r2SCAN predicts that PbB2O3F2 in P31m has a K$_0$ of 75 GPa. r2SCAN+rVV10 predicts that PbS (lead sulphide) in No. 63 has a formation energy of -0.7 eV per atom. Experimentally, PbS (Fm-3m) has a formation enthalpy of -100 kJ/mol (298 K).